{"compound": "gas-phase dissociation Si(NMe2)2(NEtMe)⁺ → Si(NMe2)(NEtMe) + NMe2⁺", "method": "ωB97M-V//ωB97X-D3(BJ)", "remark": "not checked against measurements; a ground state's spin is unsure; the ion is taken intact, though it has a lower isomer", "dissociation energy at 0 K [eV]": 5.95}
{"compound": "ZrClBr2⁺ → ZrClBr⁺ + Br (gas phase)", "method": "ωB97M-V//ωB97X-D3(BJ)", "remark": "not checked against measurements", "dissociation energy at 0 K [eV]": 3.88}
{"compound": "dissociation of SnH3(SiH3)⁺ into SnH3⁺ and SiH3 in the gas phase", "method": "ωB97M-V//ωB97X-D3(BJ)", "remark": "not checked against measurements", "dissociation energy at 0 K [eV]": 1.29}
{"compound": "reaction POI⁺(g) → PO(g) + I⁺(g)", "method": "ωB97M-V//ωB97X-D3(BJ)", "remark": "not checked against measurements", "dissociation energy at 0 K [eV]": 3.03}